Calculated properties

1. Ti₂Ru₈AlSi₅ (titanium ruthenium aluminum silicide) (P4/mmm, tetragonal): r²SCAN modulus of rigidity (G) 133 GPa, elastic modulus 343 GPa
2. Ga₁₆Al₁₅Si₂As₃₁ (P1, triclinic): r²SCAN modulus of rigidity (G) 47 GPa, elastic modulus 116 GPa
3. IrGe₂ (iridium germanide) (P2/m, monoclinic): r²SCAN modulus of rigidity (G) 86 GPa, elastic modulus 219 GPa
4. K₂Zn₂HfSeS₄ (C2/c, monoclinic): r²SCAN modulus of rigidity (G) 17 GPa, elastic modulus 43 GPa
5. BaSi2S5 (Fd-3m): r²SCAN modulus of rigidity (G) 15 GPa, elastic modulus 39 GPa
6. LiPd₆Pb intermetallic (P6₃/mmc, hexagonal): r²SCAN modulus of rigidity (G) 22 GPa, elastic modulus 62 GPa
7. Ho₂ReB₆ (holmium rhenium boride) (Pbam, orthorhombic): r²SCAN modulus of rigidity (G) 198 GPa, elastic modulus 456 GPa
8. Fe₈TiO₁₄ (iron titanium oxide) (R3, rhombohedral): r2SCAN+U modulus of rigidity (G) 87 GPa, elastic modulus 229 GPa
9. Li₇Ag₃₂AuF₄₀ (lithium silver gold fluoride) (P1, triclinic): r²SCAN modulus of rigidity (G) 14 GPa, elastic modulus 39 GPa
10. Sr₂PtO₃ (strontium platinum oxide) (Imm2, orthorhombic): r2SCAN+rVV10 modulus of rigidity (G) 62 GPa, elastic modulus 157 GPa
11. Ba₂Mg₁₄Pt₈Cu₂₁ intermetallic (R3m, rhombohedral): r²SCAN modulus of rigidity (G) 39 GPa, elastic modulus 99 GPa
12. Zr₂Ta₂C₃N (R3̄m, rhombohedral): r²SCAN modulus of rigidity (G) 199 GPa, elastic modulus 486 GPa
13. Ta₂Ru₃Te (tantalum ruthenium telluride) (I4/mmm, tetragonal): r²SCAN modulus of rigidity (G) 38 GPa, elastic modulus 92 GPa
14. strontium acetylide-II (C2/c, monoclinic): r2SCAN+rVV10 modulus of rigidity (G) 17 GPa, elastic modulus 46 GPa
15. CuP₂O₆ (cupric metaphosphate) (C2/c, monoclinic): r2SCAN+U+rVV10 modulus of rigidity (G) 30 GPa, elastic modulus 75 GPa
16. CsRh₅IrAl₄Te₂ (Pmmm, orthorhombic): r²SCAN modulus of rigidity (G) 51 GPa, elastic modulus 124 GPa
17. NaSr₃SbO₆ (R3̄c, rhombohedral): r²SCAN modulus of rigidity (G) 57 GPa, elastic modulus 144 GPa
18. NiSeO4 (Cmcm): r2SCAN+U+rVV10 modulus of rigidity (G) 51 GPa, elastic modulus 129 GPa
19. KCoGa₆ intermetallic (P4/mmm, tetragonal): r2SCAN+rVV10 modulus of rigidity (G) 30 GPa, elastic modulus 77 GPa
20. Ta2Nb4AuBi (Cmcm): r²SCAN modulus of rigidity (G) 33 GPa, elastic modulus 90 GPa
21. MoRu₂ intermetallic (P6₃/mmc, hexagonal): r²SCAN modulus of rigidity (G) 142 GPa, elastic modulus 370 GPa
22. HfVO₄F (P4/n, tetragonal): r2SCAN+rVV10 modulus of rigidity (G) 44 GPa, elastic modulus 100 GPa
23. KCaLaF₆ (potassium calcium lanthanum fluoride) (Cmcm, orthorhombic): r²SCAN modulus of rigidity (G) 31 GPa, elastic modulus 80 GPa
24. Ho₂Ni₂Al intermetallic (Immm, orthorhombic): r²SCAN modulus of rigidity (G) 40 GPa, elastic modulus 106 GPa